Q: What does HSE06 give for TiSn3S7Te (space group P3m1) (remark: doubtful: it includes the strain energy of another functional's geometry)?
A: The formation energy is -0.6 eV/atom.

Task: estimate the r²SCAN-L result for RuAgCo (space group Pmm2) (remark: doubtful: it includes the strain energy of another functional's geometry).
Answer: formation energy 0.4 eV/atom

Task: estimate the r²SCAN+rVV10 result for Sc4GeAsTe2 (space group P2/m).
Answer: formation energy -1.4 eV/atom

Q: What does OFR2 give for Mg3LiHg2 (space group P4/mmm)?
A: The formation energy is -0.2 eV/atom.

Task: estimate the PBEsol result for Sc6TeSe4 (space group C2/m).
Answer: formation energy -1.4 eV/atom

Q: What does BLYP give for Ti3Ag (space group Pm-3m)?
A: The formation energy is 0.1 eV/atom.

Task: estimate the r²SCAN result for Fe5Cu2Ni (space group R-3m) (remark: doubtful: it includes the strain energy of another functional's geometry).
Answer: formation energy 0.2 eV/atom

Task: estimate the HSE06 result for AlGaTe3 (space group Pmm2).
Answer: formation energy -0.5 eV/atom

Q: What does r²SCAN+SOC give for Sn4Si9C (space group Cm) (remark: doubtful: it includes the strain energy of another functional's geometry)?
A: The formation energy is 0.2 eV/atom.

Q: What does mBEEF give for V4WC4P (space group R-3m)?
A: The formation energy is -0.3 eV/atom.

Q: What does HSE06 give for Ge2Ga2Se5 (space group P-3m1) (remark: doubtful: it includes the strain energy of another functional's geometry)?
A: The formation energy is -0.3 eV/atom.

Q: What does HSE06 give for Cu2B2S3Se (space group P1)?
A: The formation energy is -0.4 eV/atom.